First-principles data

According to r2SCAN, tetragonal Cu4Ni8FeLa (I4/mcm) has an energy of formation of -0.1 eV per atom.
At the PBE level, rhombohedral Mo2Na3Cl9 (R32) shows a net moment of 0.0 μB per atom.